First-principles data

The (10-10) face of NiMnTe2 (space group P-3m1) (10.4 Å thick film) was studied in MS2 (remark: doubtful), where its magnetic moment per atom equals 0.8 μB per atom. A (100)-oriented film of Ni3Pt2 (around 8 Å thick, {211} surface in the parent cubic setting) was studied in GGA-PBE, where its magnetic moment per atom equals 0.6 μB per atom. Within GGA-PBE, the (001) face of fcc nickel (15.6 Å thick film) is found to have a magnetic moment per atom of 0.7 μB per atom. Al5Ni4Co (space group Cmmm) was studied in GGA-PBEsol, where its magnetic moment per atom equals 0.0 μB per atom. Sr3CdFe2O6 (space group C2/m) was studied in r²SCAN, where its magnetic moment per atom equals 0.6 μB per atom. An atomically thin sheet of VZrS4 was studied in GGA-PBE, where its magnetic moment per atom equals 0.2 μB per atom. The (11-20) face of EuGeN2 (space group P3m1) (3.5 Å thick film) was studied in GGA-PBEsol, where its magnetic moment per atom equals 1.7 μB per atom. The (110) face of Ni3FeB2 (space group Fmm2) (3.6 Å thick film) was studied in GGA-PBEsol (remark: not the ground state), where its magnetic moment per atom equals 0.5 μB per atom.